rutile (TiO2), point defect Tc_Ti, +2 charge state, S = 1/2, symmetry close to C2
functional: HSE
N↑ − N↓ summed over all O atoms: 0.15 electrons
N↑ − N↓ summed over all Tc atoms: 0.80 electrons
N↑ − N↓ summed over all Ti atoms: 0.05 electrons

baddeleyite (ZrO2), v_O-Sc_Zr complex, net charge +2, electron spin 1/2, host O site with 3 bonds to Zr averaging 2.09 Å, symmetry close to C1
functional: r2SCAN on HSE06 geometries
N↑ − N↓ summed over all O atoms: 1.04 electrons
N↑ − N↓ summed over all Sc atoms: -0.01 electrons
N↑ − N↓ summed over all Zr atoms: -0.03 electrons